Compound, Case, Functional, Remark, Result
Y on N's site in free-standing monolayer h-BN, -, rev-vdW-DF2, the electrons may not be bound; the same atoms are lower as another defect; the conduction band edge is a weakly bound state; such values missed their lab check, E_CBM - E(0/-) 0.72 eV
interstitial H in amorphous In-Ga-Zn oxide (In:Ga:Zn = 1:1:2), 162-atom sample no. 8, HSE, a learned potential made the glass; not checked against measurements; the RPA puts such levels lower in energy, "(+1/-1) transition level below the conduction band minimum (most stable site for each charge state, hydride only for charge -1) -0.75 eV; EC − ε(+1/-1) with each charge state at its lowest-energy site -0.32 eV"
F-for-O substitution in amorphous Ga-Zn oxide with 1 Ga to every 5 Zn, "site: O, original coordination: 4 Zn (1.89, 1.94, 1.96, 2.19 Å)", HISS, "a learned potential made the glass; not checked against measurements; one site in one model; the ion has left its site, so it's more like an interstitial near a neutral vacancy", E_CBM - E(+/-) 0.16 eV
interstitial oxygen in low-density amorphous InGaZnO4 (5.53 g/cm³), "at a site where it rests at charge 0 as a peroxide ion, with O bonded to Zn at 2.06 Å, Ga at 2.23 Å, In at 2.43 Å, and O bonded to Zn at 2.03 Å, In at 2.19 Å", HISS, "a learned potential made the glass; not checked against measurements, and a related check on crystals missed; one site in one model", E_CBM - E(0/2-) 1.36 eV; E(0/2-) - E_VBM 2.21 eV